With GGA-PBEsol, we obtain for a (11-20)-oriented HgZnSSe surface (R3m) (film thickness 8.1 Å) a γ_surf of 0.30 J m-2.

With CHGNet 0.3.0 (machine-learned potential), we obtain for a (001)-oriented CrF₂ surface (P2₁/c) (film thickness 11.8 Å) a γ_surf of 0.53 J m-2.